First-principles data

m-hafnia, Ru at an interstitial site (Ru_{i}), charge +1, spin 1/2, about Ci symmetry, nucleus: Hf with 7 O at 2.07 to 2.26 Å and 1 Ru at 2.52 Å, 2.52 Å from the atom with the most spin, mean of 2 alike / PBEsol on HSE06 geometries (remark: hardly checked against measurements for such a metal; the isotropic part lacks core polarization) / isotropic ¹⁷⁷Hf hyperfine coupling a -1.42 MHz / axial ¹⁷⁷Hf hyperfine coupling b (A∥ = a + 2b) 0.33 MHz